{"compound": "Na2Te", "space_group": "Fm-3m", "system": "-2.4% biaxial strain in the (001) plane", "method": "PBE0@PBE", "theoretical Eg^dir [eV]": 3.583}
{"compound": "NaCl-type CaS", "method": "PBE+D3(BJ)", "theoretical Eg^dir [eV]": 3.104, "measured": "smallest direct gap 5.3 eV"}